1. Cu$_2$O(100) with 5.6 bridging OH/nm² (model of native copper oxide), reaction O-H* + Ru(tmm)(CO)3 → O-Ru(CO)3(tmm·H)* (Ru(tmm)(CO)3 = tricarbonyl(trimethylenemethane)ruthenium) at a full inhibitor layer of ethanol (bound by EtOH + OH* → C2H5O* + H2O; 5.6 per nm²), less one molecule per cell,, in-plane cell area 1.43 nm²: rev-vdW-DF2//r²SCAN+rVV10 (remark: not checked against measurements) saddle-point energy relative to the isolated reactants 1.63 eV, activation barrier from the adsorbed state 2.18 eV, inhibitor-induced shift in transition-state energy (inhibited minus uninhibited surface, each at its best site) 1.24 eV, reaction energy with the products still adsorbed, referenced to the separated reactants 1.11 eV
2. eta-Ni$_2$Nb$_3$Si: r2SCAN unit cell dimension a 11.152 Å
3. methylated a-SiO$_2$ (SiOCH model) with 2.8 Si-CH$_3$ and 1.4 OH per nm², reaction O-[C3H9Si]* + Ru(dmpd)2 → O-Ru(dmpd)* + [C3H9Si]dmpd (Ru(dmpd)2 = bis(2,4-dimethylpentadienyl)ruthenium) at a full inhibitor layer of (dimethylamino)trimethylsilane (bound by SiMe3(NMe2) + H* → SiC3H9* + C2H7N; 0.7 per nm²), in-plane cell area 1.45 nm², pressure of the gas 10 Pa: transition-state theory on ωB97M-V//r²SCAN+rVV10 (remark: not checked against measurements; from a constrained structure, not a true saddle; one patch of a glass that a learned potential made; the slab may have a lower form; with estimated vibrations) decadic logarithm of the rate coefficient in s⁻¹ for reaction out of the adsorbed state at 250 °C -14.1
4. BH$_2$/Ru(10$\bar{1}$1) adsorption system: rev-vdW-DF2 (remark: this method missed its lab check) formation energy relative to BH$_3$(g) and H$_2$(g) -2.72 eV
5. amorphous In-Ga-Zn oxide (In:Ga:Zn = 1:1:2), Ga atom (bonded to 4 O; 2.66 Å from the defect) at interstitial H (charge +1; as a hydroxyl; nearest metals Ga at 2.5 Å, Zn at 2.6 Å, Zn at 2.6 Å, Ga at 2.7 Å and In at 2.7 Å): HSE06 on r²SCAN geometries (remark: such values missed their lab check; a learned potential made the glass) ⁷¹Ga NMR quadrupolar coupling parameter C_Q 8.3 MHz
6. gas-phase dissociation SiF(NH3)⁻ (in loosely held pieces) → Si(NH3)⁻ (as loosely held pieces) + F: ωB97M-V//ωB97X-D3(BJ) (remark: not checked against measurements) fragmentation energy at 0 K 5.63 eV
7. reaction Rh(CH3CH(CH2)CH3)(CO)2* → Rh(CH3C(CH2)CH3)(CO)2* + H* on Al/Rh-terminated RhAl(110): optB88-vdW//rev-vdW-DF2 (remark: the same calculation in rev-vdW-DF2 missed its lab check; the barrier may be too low, as DFT didn't follow the whole path) barrier height from the adsorbed reactant to the transition state 0.38 eV
8. a-In–Ga–Zn–O with cation ratio In:Ga:Zn = 4:1:1, O atom (bonded to 2 In and 2 Zn; 2.66 Å from the defect) at interstitial H (charge +1; as a hydroxyl; nearest metals Zn at 2.4 Å, In at 2.5 Å, In at 2.6 Å, In at 2.7 Å and In at 2.7 Å): HSE06 on r²SCAN geometries (remark: such values missed their lab check; a learned potential made the glass) C_Q(¹⁷O) 2.55 MHz
9. amorphous In-Ga-Zn oxide (In:Ga:Zn = 3:1:2), O atom (bonded to 2 In, 1 Ga and 1 Zn at 1.88 to 2.19 Å), defect-free, quenched sample 7: r²SCAN with semicore states (remark: such values missed their lab check; a learned potential made the glass) C_Q(¹⁷O) 2.39 MHz
10. wurtzite ZnO with 25% Ca on the cation sublattice, cell relaxed to zero stress, single Zn$_{36}$Ca$_{12}$O$_{48}$ SQS, all units switched together via the layered hexagonal phase: LDA (remark: not checked against measurements) transition-state energy for polarization switching, relative to the initial polar state 76.2 meV per formula unit, energy difference between the reversed and initial states at fixed dopant positions 5.2 meV per formula unit, spontaneous polarisation along c, taken as half the switched charge 73.3 μC cm⁻²
11. reaction MnI$_2$(g) → MnI(g) + I(g): r²SCAN-D4//ωB97X-D3(BJ) (remark: not checked against measurements) BDE(0 K) 3.24 eV
12. near-interfacial oxygen vacancy in the Al$_2$O$_3$/Si(001) system, in amorphous Al$_2$O$_3$, 0.2 Å from interface 1 (Al$_2$O$_3$ on the top Si(001) surface), site bonded to 1 Al and 2 Si: HSE06 (remark: one site in one model; shallow levels aren't counted) charge state of lowest formation energy over the whole Si band gap 0.00 e
13. a 6-atom Mo cluster on Cu(100), lowest heaped or upright form: r²SCAN+rVV10 minimum Mo–Mo distance within the cluster 2.30 Å, closest contact with a surface Cu atom 2.47 Å, sum of the Bader charges of the cluster atoms 1.18 e, Σm_Hirshfeld over the cluster atoms (spin only) 0.9 μ_B, E$_{adh}$ (vs. isolated cluster at its as-adsorbed geometry, positive if bound) 11.62 eV
14. amorphous GaZnO_x (Ga/Zn = 1/2), Ga atom (neighbours O at 1.83, 1.85, 1.87 and 1.87 Å; nearest metal Zn at 2.82 Å; 4.46 Å from the defect) at an O vacancy (charge +1; the missing O was bonded to 1 Ga and 3 Zn; nearest metals Ga at 1.6 Å, Zn at 2.0 Å, Zn at 2.2 Å, Zn at 2.3 Å and Zn at 3.2 Å): LAK on r²SCAN geometries (remark: not checked against measurements; a learned potential made the glass; the isotropic part lacks core polarization; this form is never the stable one in HSE06) Ga-69 isotropic HFCC 72.6 MHz, gallium-69 principal hyperfine value of least magnitude 69.3 MHz, principal ⁶⁹Ga hyperfine coupling constant of intermediate magnitude 69.5 MHz, ⁶⁹Ga hyperfine principal value (largest in magnitude) 79.0 MHz
15. oxygen vacancy in amorphous gallium–zinc oxide (Ga:Zn atomic ratio 1:1), mean over samples, Fermi level at the conduction band minimum, against ½O$_2$: HISS (remark: a learned potential made the glass; not checked against measurements) lowest defect formation energy over all sites, charge state +2 4.00 eV, lowest defect formation energy over all sites, charge state 0 3.26 eV
16. B at the symmetric Σ11 (113)[1$\bar{1}$0] tilt GB in face-centered cubic Rh, at interstitial sites, 8.35 atoms nm⁻² of solute: LAK + Landauer transport (remark: the same calculation in r2SCAN missed its lab check on pure metals' clean boundaries; may not be converged) solute-induced increase in specific grain boundary resistance 0.165 fΩ m², area-normalized resistance 0.351 fΩ m², ⟨R⟩, average electron reflection probability 45.5 %, conductance per area from the Landauer formula 1.298 ×10¹⁵ S/m²
17. free pair of neutral germanium and tungsten atoms, lowest-lying state found, unrestricted orbitals: scalar-relativistic r²SCAN total spin squared ⟨S²⟩ at an interatomic distance of 0.8 Å 0.00, total spin squared ⟨S²⟩ at an interatomic distance of 0.9 Å 0.00, total spin squared ⟨S²⟩ at an interatomic distance of 1 Å 0.00, total spin squared ⟨S²⟩ at an interatomic distance of 1.1 Å 2.01, total spin squared ⟨S²⟩ at an interatomic distance of 1.2 Å 2.01, total spin squared ⟨S²⟩ at an interatomic distance of 1.3 Å 2.61
18. the reaction Ir(cod)Cp(g) + 1/4 CH3OH(g) → Ir(s) + cod(g) + CpH(g) + 1/4 CO(g), cod: 1,5-cyclooctadiene: rev-vdW-DF2 (remark: this method missed its lab check, putting depositions too far uphill) E$_{elec}$(products) − E$_{elec}$(reactants) 0.25 eV, reaction Gibbs energy at 200 °C with all gaseous species at partial pressures of 1 bar -0.74 eV, reaction Gibbs energy at 300 °C with all gaseous species at partial pressures of 1 bar -0.93 eV, reaction Gibbs energy at 400 °C with all gaseous species at partial pressures of 1 bar -1.12 eV
19. gaseous IF7, name: iodine heptafluoride: PBE0-D3(BJ)//ωB97X-D3(BJ) (remark: not checked against measurements) ionization energy without geometry relaxation 13.66 eV, adiabatic ionization potential (cation consists of loosely bound fragments) 11.77 eV, vertical electron affinity 3.69 eV, adiabatic electron affinity 4.95 eV, anion vertical electron detachment energy (VEDE) 5.70 eV
20. substrate-free Hf$_{0.5}$Zr$_{0.5}$O$_2$ film with a thickness of 8 cation layers, cut parallel to the (011) plane of the polar Pca21 crystal, 3 HCl adsorbed for every 37 Å² of each face, alternately stacked Hf and Zr planes, polar direction parallel to c: r²SCAN+rVV10 (remark: not checked against measurements; it may have no barrier to the lower form; only metastable) ratio of mid-film to bulk polar displacement along the bulk polar direction 62 %, modulus of the in-plane polar displacement u$_{IP}$ (cations relative to anions, slab centre) 0.190 Å, surface-normal component of the polar displacement at mid-thickness (cations vs. anions, toward the positive face) 0.063 Å
21. N loss from TaNF* to give TaF* and N* on N-terminated ε-TaN(10$\bar{1}$1): rev-vdW-DF2 (remark: the saddle has no imaginary mode on a rigid slab) d(Ta–N) at the transition state for the bond being cleaved 3.35 Å, q$_{Bader}$(ads) at the TS -0.54 e, ZPE(TS) − ZPE(reactant state) -0.03 eV
22. SnHf$_2$C MAX phase: r²SCAN + Boltzmann transport with electron-phonon scattering (remark: this method missed its lab check) ρ$_{ph}$ along the a axis at 295 K 12.4 μΩ cm, electrical resistivity due to phonon scattering at 295 K, current along c 26.7 μΩ cm, phonon-limited electrical resistivity at 295 K from the direction-averaged conductivity 15.1 μΩ cm, electron mean free path λ at 295 K, from the ρλ product and the phonon-limited resistivity 9.02 nm
23. bare W(110) surface, C atom (in C6H5S; bonded to 2 C and S, and to W of the surface) of reacted PhSH (split into C6H5S (on W) and H (on W)), adsorbate coverage of 0.88 per nm²: r²SCAN ΔSCF on r²SCAN+rVV10 geometries (remark: its lab check passed, but had no case like this; other products may be lower) C 1s binding energy (referenced to the Fermi level, calibrated to one measured line) 284.37 eV
24. InRhLi$_2$ [F$\bar{4}$3m]: PBEsol + Boltzmann transport with electron-phonon scattering (remark: the same calculation in r2SCAN missed its lab check) phonon-limited electrical resistivity at 295 K 7.81 μΩ cm, electron mean free path λ at 295 K, from the ρλ product and the phonon-limited resistivity 13.5 nm
25. the gas-phase dissociation W(NtBu)2(NMe2)2 → W(NtBu)2(NMe2) + NMe2: B2GP-PLYP-D3(BJ)//ωB97X-D3(BJ) (remark: not checked against measurements) BDE(0 K) 3.88 eV
26. Mo(PF$_3$)$_5$(ads) on Si-terminated t-MoSi$_2$(112) with preadsorbed Si (15.7 nm⁻²), slab cell with a surface area of 1.65 nm²: r²SCAN+rVV10//rev-vdW-DF2 (remark: the same calculation in rev-vdW-DF2 missed its lab check on clean surfaces; the surface itself rearranges; the layer rearranges into a lower form than its reference; the search may have missed a lower arrangement of the layer; the layer is metastable) formation energy relative to Mo(s), HF(g), PH$_3$(g) and H$_2$(g) -12.34 eV, change in E$_{ads}$ with respect to the pristine surface (positive = less strongly bound) -0.81 eV
27. zinc-blende-type AlN alloyed with Gd at a cation fraction of 4.17%, stress-free, Al$_{46}$Gd$_2$N$_{48}$ SQS supercell, one configuration: r2SCAN (remark: not checked against measurements) relative energy with respect to the wurtzite phase 54.8 meV per formula unit
28. gaseous BCl3(OMe2), name: trichloro(dimethyl ether)boron: ωB97X-D3(BJ) largest Cl–B–O bond angle 106 deg
29. PdSi [Pnma], off-center N on the Si site: LAK + defect scattering theory (remark: not checked against measurements) direction-averaged residual resistivity per atomic percent in the dilute limit 35.6 μΩ cm per at.%
30. wurtzite AlN [P63mc], vacancy of N, charge +2, spin 1/2, about C3v symmetry, nucleus: Al with 3 N at 1.83 to 1.84 Å, with the most spin, mean of 3 alike: DD-PBE0 on HSE06 geometries quadrupole coupling constant C$_Q$(²⁷Al) 24.3 MHz, Voronoi atomic spin population ρ 0.200 electrons
31. gas-phase ion-pair formation e⁻ + BMe(OiPr) → B(OiPr)⁺ + CH3⁻ + e⁻: CCSD(T)//ωB97X-D3(BJ) (remark: not checked against measurements) thermochemical threshold E$_{th}$(0 K) 10.87 eV
32. a-In–Ga–Zn–O with cation ratio In:Ga:Zn = 1:3:6, O atom (neighbours Zn at 1.91 Å (which has 4 O), Zn at 1.97 Å (4 O), Ga at 2.00 Å (5 O), Zn at 2.35 Å (5 O); 2.4 Å from the defect) at interstitial H (charge 0; as H on metal; nearest metals Ga at 1.8 Å, Ga at 2.5 Å, Zn at 2.7 Å, Zn at 3.1 Å and Zn at 3.3 Å): HSE06 on r²SCAN geometries (remark: a learned potential made the glass; this form is never the stable one in HSE06) l = 0 component of the spin population in the atom's PAW augmentation sphere 0.003 electrons, spin-up minus spin-down p occupancy of the atom's PAW sphere 0.122 electrons